{"formula": "trigonal thallium lanthanum tin chloride (TlLaSnCl6)", "sg": "P3", "xc": "r²SCAN+rVV10", "lowest optical vibration at Γ [cm⁻¹]": 24, "highest vibration at Γ, with the longitudinal shift [cm⁻¹]": 252, "mean frequency of the polar vibrations [cm⁻¹]": 64}
{"formula": "cubic lithium silver antimonide (Li2AgSb)", "sg": "F-43m", "xc": "r²SCAN+rVV10", "lowest optical vibration at Γ [cm⁻¹]": 111, "highest vibration at Γ, with the longitudinal shift [cm⁻¹]": 312, "mean frequency of the polar vibrations [cm⁻¹]": 157}
{"formula": "beta-Li3PO4", "sg": "Pmn21", "xc": "r²SCAN+rVV10", "lowest optical vibration at Γ [cm⁻¹]": 164, "highest vibration at Γ, with the longitudinal shift [cm⁻¹]": 1141}
{"formula": "monoclinic ordered InTeBr0.5Cl0.5", "sg": "Pm", "xc": "r²SCAN+rVV10", "lowest optical vibration at Γ [cm⁻¹]": 20, "highest vibration at Γ, with the longitudinal shift [cm⁻¹]": 341}